{"compound": "gas-phase dissociative electron attachment e⁻ + AsMe2(SiMe3) → AsMe(SiMe3)⁻ + CH3", "method": "B2GP-PLYP-D3(BJ)//ωB97X-D3(BJ)", "remark": "not checked against measurements", "thermochemical threshold at 0 K [eV]": 1.37}
{"compound": "gas-phase dissociative electron attachment e⁻ + Co(CO)(NO)(py) → Co(CO)(py)⁻ + NO", "system": "py: pyridine", "method": "r2SCAN-D4//ωB97X-D3(BJ)", "remark": "not checked against measurements; a ground state's spin is unsure", "thermochemical threshold at 0 K [eV]": 1.35}
{"compound": "gas-phase dissociative ionization e⁻ + Fe(CO)3(py) → Fe(CO)2(py)⁺ + CO + 2 e⁻", "system": "py: pyridine", "method": "r2SCAN-D4//ωB97X-D3(BJ)", "remark": "not checked against measurements", "thermochemical threshold at 0 K [eV]": 8.13}
{"compound": "gas-phase dissociative electron attachment e⁻ + Ni(OH)(dmap) → Ni(OH) + dmap⁻", "system": "dmap: 1-dimethylamino-2-propoxo", "method": "ωB97M-V//ωB97X-D3(BJ)", "remark": "not checked against measurements", "thermochemical threshold at 0 K [eV]": 2.64}
{"compound": "the gas-phase dissociative ionization e⁻ + Pt(OH)(acac) → Pt(acac)⁺ + OH + 2 e⁻", "system": "acac: acetylacetonato", "method": "B2GP-PLYP-D3(BJ)//ωB97X-D3(BJ)", "remark": "not checked against measurements", "thermochemical threshold at 0 K [eV]": 10.59}
{"compound": "gas-phase dissociative electron attachment e⁻ + GeMe3(OSiH3) → GeMe2(OSiH3) + CH3⁻", "method": "CCSD(T)//ωB97X-D3(BJ)", "remark": "not checked against measurements", "thermochemical threshold at 0 K [eV]": 3.44}
{"compound": "gas-phase dissociative ionization e⁻ + SbH(tBu)2 → Sb(tBu)2 + H⁺ + 2 e⁻", "method": "CCSD(T)//ωB97X-D3(BJ)", "remark": "not checked against measurements", "thermochemical threshold at 0 K [eV]": 16.43}
{"compound": "gas-phase dissociative electron attachment e⁻ + Sc(NMe2)3 → Sc(NMe2)2 + NMe2⁻", "method": "ωB97M-V//ωB97X-D3(BJ)", "remark": "not checked against measurements", "thermochemical threshold at 0 K [eV]": 3.29}
{"compound": "gas-phase dissociative electron attachment e⁻ + MoCl5(OSiMe3) → MoCl4(OSiMe3) + Cl⁻", "method": "ωB97M-V//ωB97X-D3(BJ)", "remark": "not checked against measurements; far from the other functionals", "thermochemical threshold at 0 K [eV]": -2.62}
{"compound": "gas-phase dissociative electron attachment e⁻ + MnCp(CO)2(N2) → MnCp(CO)2⁻ + N2", "method": "r2SCAN-D4//ωB97X-D3(BJ)", "remark": "not checked against measurements; the double hybrid and the other functionals disagree", "thermochemical threshold at 0 K [eV]": -0.34}
{"compound": "dissociative electron attachment to gas-phase Cr(CO)4(PF3) producing Cr(CO)3(PF3)⁻ and CO", "method": "r2SCAN-D4//ωB97X-D3(BJ)", "remark": "not checked against measurements", "thermochemical threshold at 0 K [eV]": -0.27}
{"compound": "gas-phase dissociative electron attachment e⁻ + SeCl(NEt2) → Se(NEt2) + Cl⁻", "method": "ωB97M-V//ωB97X-D3(BJ)", "remark": "not checked against measurements", "thermochemical threshold at 0 K [eV]": -1.04}